{"compound": "substitutional Sn on an In site near the amorphous HfO2/amorphous In3GaZn2O8 interface", "system": "a-In3GaZn2O8 side, 0.9 Å from interface 2, site with 6 O nearest neighbors", "method": "HISS", "remark": "one site in one model; shallow levels aren't counted", "stable charge state q for any EF in the a-In3GaZn2O8 gap [e]": 1}